Calculated properties

Formula, Space group, System, Theory, Remark, Result
gas-phase ion-pair formation e⁻ + Ge(NH2)(dmamp) → Ge(dmamp)⁺ + NH2⁻ + e⁻, -, dmamp: 1-dimethylamino-2-methyl-2-propoxo, PBE0-D3(BJ)//ωB97X-D3(BJ), not checked against measurements, thermochemical onset at 0 K 8.03 eV
β-Si3N4(0001) surface with 6.0 F and 6.0 NH per nm², -, "C atom (in C11H13Hf; bonded to 3 H and Hf) of reacted HfCp2Me2 (split into C11H13FHf (with F from the slab, with no bond to the surface) and CH3 (on Si)), coverage = 0.67/nm2", PBEsol ΔSCF on r2SCAN+rVV10 geometries, "its lab check passed, but had no case like this; other products may be lower", BE(C 1s) relative to E_vac of the surface prior to adsorption (single-line experimental calibration) 288.48 eV
wurtzite AlN, P63mc, "C on N's site next to C on N's site, charge 0, atom: C with 4 Al at 1.93 to 2.00 Å, part of the defect", HSE06 ΔSCF on r2SCAN geometries, such values missed their lab check, ΔEB(C 1s) relative to C_N (q = -1) 2.39 eV
amorphous Ga-Zn oxide (Ga:Zn = 5:1), -, "O atom (neighbours Ga at 1.81 Å (which has 3 O), Ga at 1.82 Å (4 O), Zn at 2.05 Å (5 O); 3.06 Å from the defect) at an O vacancy holding one H (charge 0; as H on metal; the missing O was bonded to 2 Ga and 1 Zn; nearest metals Ga at 1.6 Å, Ga at 1.9 Å, Zn at 2.3 Å, Ga at 3.0 Å and Ga at 3.3 Å)", HSE06 on r2SCAN geometries, a learned potential made the glass; this form is never the stable one in HSE06, l = 0 component of the spin population in the atom's PAW augmentation sphere 0.003 electrons; np↑ − np↓ within the atomic PAW sphere 0.055 electrons
hexagonal lanthanum sesquioxide, P-3m1, "(Zr_La–V_O) defect complex, charge +3, on the O site with 4 La at 2.37 to 2.45 Å, atom: O with 1 Zr at 2.17 Å and 4 La at 2.65 to 2.83 Å, 2.2 Å from the defect", PBEsol ΔSCF on r2SCAN geometries, such values missed their lab check, O 1s binding energy shift with respect to the corresponding site in the pristine bulk 0.62 eV; O 1s BE shift referenced to the mean over O sites in the pristine host 0.36 eV
4-atom niobium nucleus on the surface of monolayer MoTe2, -, "lowest-energy structure found, unreacted with the surface", HSE06+D3(BJ)//r2SCAN+rVV10, the same calculation in r2SCAN+rVV10 missed its lab check; rests on an intact structure that is metastable against reacting with the surface, energy released per atom when isolated adatoms aggregate into the cluster (positive if exothermic) 1.68 eV; dissociation energy into adsorbed 2-atom and 2-atom clusters 4.07 eV
polar Pca2_1 Hf0.5Zr0.5O2(001) slab between two RuAl(110) electrodes held at the same potential, -, "8 cation planes thick, ordered alloy, CsCl-type RuAl strained to fit the film, abrupt single-domain model, polarization counted from cubic fluorite, with 1/2 O removed and 1/2 N added for each outermost cation at its top interface, polarized toward the top interface, planes counted from the interface that the polarization points away from", r2SCAN+rVV10, not checked against measurements, out-of-plane polar cation–anion displacement δz in cation plane 2 0.28 Å; out-of-plane polar cation–anion displacement δz in cation plane 3 0.29 Å; out-of-plane polar cation–anion displacement δz in cation plane 4 0.29 Å; out-of-plane polar cation–anion displacement δz in cation plane 5 0.29 Å; out-of-plane polar cation–anion displacement δz in cation plane 6 0.30 Å; out-of-plane polar cation–anion displacement δz in cation plane 7 0.30 Å
alpha-aluminum(III) oxide, R-3c, "(Si_Al–H_i) defect complex, spin magnetic moments of 0 and 1 μB in charge states +2 and +1, respectively", HISS, "it has rearranged away from the named sites; one charge is never the lowest (negative U); the pair isn't bound at some charges; other motions may carry the capture; one vibration describes it poorly; from an extrapolated curve; such barriers missed their lab check, and real ones can be far lower", Marcus activation energy for hole capture by the defect in charge state +1 0.19 eV
added Zn atom in a-MgSiO3, -, "total cell charge 0, mean over cells of the lowest-energy site", PBEsol on r2SCAN geometries, not checked against measurements; a learned potential made the glass, incorporation energy with respect to bulk Zn 1.22 eV; solution energy with a gas-phase Zn atom as reference -0.36 eV
bare monoclinic-phase HfO2 (-111) substrate, -, "surface O atom (bonded to 2 Hf, and to Si of the adsorbate; level with the adsorbate-free surface's top heavy atom) beside intact adsorbed trisilylamine, coverage = 0.76/nm2", HSE06 ΔSCF on r2SCAN+rVV10 geometries, "its lab check passed, but had no case like this; at best metastable, as a reacted form is lower", BE(O 1s) relative to E_vac of the surface prior to adsorption (single-line experimental calibration) 535.87 eV; O 1s BE shift from the substrate signal 0.38 eV
glassy Ga2O3, -, "O atom (neighbours Ga at 1.85 Å (which has 4 O), Ga at 1.88 Å (5 O), Ga at 2.01 Å (5 O)), quenched structure 8, no defects", HSE06 ΔSCF on r2SCAN geometries, not checked against measurements; a learned potential made the glass, ΔEB(O 1s) with respect to the pristine-film O average -0.11 eV
hydrogen-terminated Si(001)-2×1 surface with an in-plane strain of +1.5%, -, "neutral Sb atom on Si's site, in-plane supercell area of 2.44 nm²", r2SCAN+rVV10, "a state is metallic, and so sensitive to the k-mesh", Hirshfeld charge of the Sb atom (in the third atomic layer (between the dimer rows)) 0.14 e; Hirshfeld charge of the Sb atom (in the third atomic layer (under a dimer row)) 0.13 e; Hirshfeld charge of the Sb atom (in the fourth atomic layer (between the dimer rows)) 0.14 e; Hirshfeld charge of the Sb atom (in the fourth atomic layer (under a dimer row)) 0.13 e; Hirshfeld charge of the Sb atom (in the sixth atomic layer) 0.14 e; Hirshfeld charge of the Sb atom (in the ninth atomic layer) 0.14 e
Al2O3 on 4H-SiC(0001), -, O atom (bonded to 4 Al at 1.85 to 2.27 Å; 2.4 Å from the defect's centre; 2.2 Å into the amorphous Al2O3 from the interface at the C face (000-1) of 4H-SiC) at an O vacancy (charge +2; 2.1 Å into the amorphous Al2O3 from the interface at the C face (000-1) of 4H-SiC) in a stack, HSE06 hybrid DFT, one small model of the interface; includes a wider rearrangement of the stack, ground-state IAO charge of O -0.85 e
polar orthorhombic (Pca21) Hf0.5Zr0.5O2 with Y on 12.5% of the cation sites and W on 6.25% of the cation sites, -, "stress-free, one quasi-random Hf13Zr13Y4W2O64 cell", HSE06 on r2SCAN+rVV10 geometries, not checked against measurements, calculated bandgap (counting any defect levels) 3.81 eV
α-cristobalite SiO2(101) with 4.9 single silanols per nm², -, "band of the O-H stretch of OH bonded to Hf and Si (one mode per cell) at the reacting site after the step Hf-O-H* + SiMe3(NMe2) → Hf-O-SiMe3* + HNMe2 (earlier: HfCl4 binds at O-H and loses Cl as HCl, then H2O replaces the grafted group's Cl with OH, releasing HCl (three times)), 1.6 nm² cell", r2SCAN+rVV10, such values missed their lab check in r2SCAN+rVV10; the product may have lower forms, harmonic wavenumber 3710 cm⁻¹; band position with Morse anharmonic correction 3520 cm⁻¹; ω_harm (D in place of H) 2701 cm⁻¹
TiSi2, Cmcm, "Ar trapped at a vacancy of Si, the lowest of the inequivalent Si sites, Ar next to 4 Ti and 8 Si, including the vacancy's formation, Ar taken from Ar gas, removed Si referred to the pure element", RPBE on rescaled r2SCAN geometries, not checked against measurements, heat of solution without zero-point correction 7.01 eV; dissolution energy with r2SCAN zero-point correction 7.05 eV
lone Hf adatom at a step of V(110) whose edge runs along a close-packed row, -, -, transition-state theory on RPBE with PBEsol's prefactor, "the same calculation in r2SCAN+rVV10 missed its lab check on barriers; only a scale, as the barrier is under 3 kT", Γ_hop per path on the terrace at 250 °C 8.3e+10 s⁻¹; Γ_hop per path on the terrace at 400 °C 1.5e+11 s⁻¹
an adatom of O on free-standing monolayer 1T-ZrS2, -, -, HSE06 hybrid DFT, the same atoms are lower as another defect; one charge is never the lowest in HSE06 (negative U); such values missed their lab check, trap level Et − Ev (0/-1) 2.16 eV; trap depth Ec − Et (0/-1) -0.11 eV; position of the 0/-1 defect transition level relative to E_vac -4.95 eV; trap level Et − Ev (-1/-2) 1.99 eV; trap depth Ec − Et (-1/-2) 0.07 eV; position of the -1/-2 defect transition level relative to E_vac -5.12 eV
germanium (space group Fd-3m) substitutionally doped with titanium to 6.8×10²⁰ atoms/cm³ (1.56 atomic percent), -, "periodic dopants in charge state q = 0, undoped lattice parameters from r2SCAN, w/o SOC, CB edge taken as Ec(L)", r2SCAN meta-GGA, not checked against measurements, number of free carriers per dopant atom in the host bands 0.00
cubic scandium sesquioxide, Ia-3, "(N_O–N_O) defect complex, energetically preferred configuration in each charge state", HSE06 hybrid DFT, not checked against measurements, "trap level Et − Ev (+2/+1) 2.75 eV; pressure coefficient of the (+2/+1) charge transition level with respect to the valence band edge -22 meV/GPa; d(EC − ET)/dp, +2/+1 level 30 meV/GPa"
an extra Cd atom in amorphous Si3N4, -, "charge 0, mean over cells", HSE06 on r2SCAN geometries, not checked against measurements; a learned potential made the glass; the guest binds to a flaw of the glass in some cells; a lower path may be missing, ΔE‡ for 10 Å migration from the lowest-energy site 4.98 eV
reaction Rh(hfac)(CO)2* → Rh(CO)2* + hfac* on Rh(111) precovered with 2.5 I per nm², -, "1.57 nm² cell, hfac: hexafluoroacetylacetonate", optB88-vdW//rev-vdW-DF2, this method puts whole depositions too far uphill; a ligand is bound by another atom than usual, reaction energy for separately adsorbed reactants and products 0.04 eV
a-InZnO (In:Zn = 2:1), -, "O atom (of a hydroxyl; neighbours Zn at 2.06 Å (which has 4 O), In at 2.23 Å (6 O), In at 2.31 Å (6 O); H at 0.980 Å; 0.98 Å from the defect) at interstitial H (charge +1; as a hydroxyl; nearest metals In at 2.6 Å, Zn at 2.6 Å, In at 2.7 Å, In at 3.1 Å and In at 3.2 Å)", r2SCAN with half a core hole, such values missed their lab check; a learned potential made the glass; includes a lasting rearrangement of the glass, O K-edge absorption onset shift relative to the same atom without the defect 1.95 eV; shift in the center of gravity of the O K-edge absorption relative to the same atom without the defect 1.60 eV
"In-Ga-Zn oxide (amorphous, 2:3:1 metal atomic ratio)", -, "O atom (neighbours Ga at 1.82 Å (which has 4 O), In at 2.05 Å (5 O), In at 2.15 Å (6 O); 1.91 Å from the defect) at an O vacancy (charge +2; the missing O was bonded to 2 In, 1 Ga and 1 Zn; nearest metals In at 2.3 Å, In at 2.6 Å, Zn at 2.7 Å, Ga at 2.7 Å and In at 3.4 Å)", LAK on r2SCAN geometries, such values missed their lab check; a learned potential made the glass, nuclear quadrupole coupling constant C_Q of ¹⁷O 5.24 MHz; asymmetry parameter of the nuclear quadrupole interaction 0.36
amorphous In-Ga oxide (In:Ga = 1:1), -, "In atom (bonded to 5 O at 2.07 to 2.21 Å), defect-free, quenched sample 7", LAK on r2SCAN geometries, "such values missed their lab check, which had only other elements; a learned potential made the glass", ¹¹⁵In C_Q 177 MHz
amorphous Ga-Zn oxide (Ga:Zn = 1:1), -, "O atom (bonded to 3 Ga; to 2 Ga without the defect; 2.78 Å from the defect) at an O vacancy holding one H (charge -1; as H on metal; the missing O was bonded to 2 Ga and 1 Zn; nearest metals Zn at 1.7 Å, Ga at 1.7 Å, Ga at 2.1 Å, Zn at 3.4 Å and Ga at 3.5 Å)", r2SCAN meta-GGA, "not checked against measurements; a learned potential made the glass; metals trap two of the electrons; without the cell's charged background, about 0.2 eV higher per unit of positive charge; with the core hole its sign may differ", initial-state O 1s core-level shift (CLS) from the mean O binding energy in the defect-free film -0.24 eV; initial-state oxygen 1s core-electron binding energy minus that of the same atom without the defect 0.28 eV
inward diffusion of H at the Al-terminated NiAl(100) surface, -, "1.5 H atoms/nm², from its most stable site on the surface to that up to 2.15 Å deep, no tunneling", rev-vdW-DF2 + harmonic transition-state theory, not checked against measurements, decadic logarithm of the 200 °C rate coefficient in s⁻¹ -1.7; decadic logarithm of the 300 °C rate coefficient in s⁻¹ 0.8; decadic logarithm of the 400 °C rate coefficient in s⁻¹ 2.6
MgO, Fm-3m, "Co on Mg's site, net spin 0 μB at charge +1 and 1 μB at charge 0, in a metastable form at charge 0", HISS, the spin is unsure; a lower electronic state was found; such values missed their lab check, "spectral width of the emission at T = 0 K (e⁻ capture, initial q = +1) 0.89 eV; emission linewidth at 0 K for hole capture by the 0 charge state 0.79 eV"
regular near-interface Si-Si bond in SiO2/Si(001) after F addition (model 2), -, "depth in Si = 1.9 Å, relative to interface 1", TASK, one site in one model; a metastable level in HSE06; the same calculation in HSE06 missed its lab check, +1/0 trap level above the silicon valence band edge 0.72 eV
gas-phase formation of Al(SiCl3)(CH3)2 and SiCl3CH3 from Al(CH3)3 and Si2Cl6 by silylation, -, -, PBE0-D3(BJ)//ωB97X-D3(BJ), not checked against measurements, enthalpy change of the reaction at 298 K -37.3 kJ mol⁻¹
baddeleyite (zirconium(IV) oxide), -, "(Ge_Zr–F_i) defect complex, charge 0, spin 1/2, about C1 symmetry, nucleus: Zr with 8 O at 2.05 to 2.38 Å, 2.23 Å from the atom with the most spin", r2SCAN on HSE06 geometries, "a lower, rearranged state exists; the isotropic part is numerically unsure by about 3 MHz; the isotropic part lacks core polarization; in a test radical the isotropic part was over 25% off the all-electron value", isotropic component of the ⁹¹Zr hyperfine tensor 12.1 MHz
"Zn2SnO4 (P4122), with 12.5% of Zn replaced by Zr (3.1 × 10^21 cm^-3)", -, "dopants: neutral and periodic, site neighbors: 4 O, lattice: undoped r2SCAN, site symmetry: 1, SOC: off", r2SCAN meta-GGA, "not checked against measurements; the host is distorted throughout the cell; another form is close in energy, and other methods may prefer it", "calculated mean energy of the in-gap impurity band above the valence band maximum 1.58 eV; calculated bottom of the impurity band in the band gap, measured from the valence band maximum 1.05 eV; calculated maximum energy of the in-gap impurity band (IB), referenced to Ev 1.79 eV; in-gap impurity band (IB) occupancy 100 %; proportion of the impurity-induced gap states residing on zirconium 6 %; total projected weight of the in-gap impurity states on Zr's neighbors 8 %"